DFT results

| Formula | Case | Method | Remark | Ga 1s binding energy shift in the initial-state approximation, relative to the Ga mean in the pristine film [eV] | Initial-state Ga 1s core-level binding energy shift relative to the same atom in the defect-free structure [eV] |
|---|---|---|---|---|---|
| a-InGaZnO4 cooled at a rate of 3 × 10¹² K/s | Ga atom (with a share of the trapped electrons; neighbours O at 1.86, 1.90 and 1.97 Å; nearest metal In at 2.72 Å; 3.58 Å from the defect) at interstitial H (charge -1; as a hydroxyl; nearest metals Ga at 2.6 Å, Ga at 2.6 Å, Zn at 3.1 Å, Zn at 3.1 Å and Zn at 3.2 Å) | r2SCAN | not checked against measurements; a learned potential made the glass; metals trap two of the electrons, and in HSE06 such forms are almost never as stable as charge +1; includes a lasting rearrangement of the glass; without the cell's charged background, about 0.2 eV higher per unit of positive charge; with the core hole its sign may differ | 0.31 | 0.32 |